{"compound": "Mg₆GaSn₂", "space_group": "No. 189", "system": "(10-10) surface plane", "method": "DFT-r2SCAN", "remark": "on (10−10), next to Mg", "kinetic barrier to dissociative adsorption of H₂ gas with the r2SCAN meta-GGA [eV]": 0.78, "ETS(H₂ dissociation, r²SCAN) [eV]": 0.78, "r2SCAN energy of H₂ fragments coadsorbed on neighboring sites [eV]": -0.59}
{"compound": "LaNiSn₂", "space_group": "No. 63", "system": "(110) surface plane", "method": "DFT-r2SCAN", "remark": "on (110), next to La and Sn", "kinetic barrier to dissociative adsorption of H₂ gas with the r2SCAN meta-GGA [eV]": 0.064, "dissociation barrier of adsorbed H₂ (r2SCAN) [eV]": 0.21, "ETS(H₂ dissociation, r²SCAN) [eV]": 0.06, "r2SCAN energy of H₂ fragments coadsorbed on neighboring sites [eV]": -0.14}
{"compound": "AgAl₃As₂Te₂", "space_group": "No. 115", "system": "(001) surface plane", "method": "DFT-r2SCAN", "remark": "on (001), next to Ag and Te", "kinetic barrier to dissociative adsorption of H₂ gas with the r2SCAN meta-GGA [eV]": 1.736, "r2SCAN energy of H₂ fragments coadsorbed on neighboring sites [eV]": 1.58, "ETS(H₂ dissociation, r²SCAN) [eV]": 1.74}
{"compound": "CuIn3Sb2Te2", "space_group": "P-4m2", "system": "(001) surface", "method": "DFT-r2SCAN", "remark": "on (001), nearest to Cu and Te", "kinetic barrier to dissociative adsorption of H₂ gas with the r2SCAN meta-GGA [eV]": 1.805, "r2SCAN energy of H₂ fragments coadsorbed on neighboring sites [eV]": 1.74, "ETS(H₂ dissociation, r²SCAN) [eV]": 1.81}
{"compound": "Cu2Al2TeS3", "space_group": "C2", "system": "(101) surface", "method": "DFT-r2SCAN", "remark": "on (101), next to Al and S", "kinetic barrier to dissociative adsorption of H₂ gas with the r2SCAN meta-GGA [eV]": 0.623, "dissociation barrier of adsorbed H₂ (r2SCAN) [eV]": 0.68, "ETS(H₂ dissociation, r²SCAN) [eV]": 0.62, "r2SCAN energy of H₂ fragments coadsorbed on neighboring sites [eV]": -0.40}
{"compound": "Y₂Rh₃Ge", "space_group": "No. 166", "system": "(01-12) surface plane", "method": "DFT-r2SCAN", "remark": "on (01−12), with the saddle 0.17 eV below the gas", "kinetic barrier to dissociative adsorption of H₂ gas with the r2SCAN meta-GGA [eV]": 0}
{"compound": "Ga₂SnTe", "space_group": "No. 122", "system": "(110) surface plane", "method": "DFT-r2SCAN", "remark": "on (110), next to Ga and Sn", "kinetic barrier to dissociative adsorption of H₂ gas with the r2SCAN meta-GGA [eV]": 0.76, "r2SCAN energy of H₂ fragments coadsorbed on neighboring sites [eV]": -0.38, "ETS(H₂ dissociation, r²SCAN) [eV]": 0.76}
{"compound": "Ir₂In₅", "space_group": "No. 15", "system": "(20-1) surface plane", "method": "the study of a molecule's splitting in DFT (r2SCAN, on a path from the gas that only a learned potential relaxed)", "remark": "on (20−1)", "kinetic barrier to dissociative adsorption of H₂ gas with the r2SCAN meta-GGA [eV]": 0}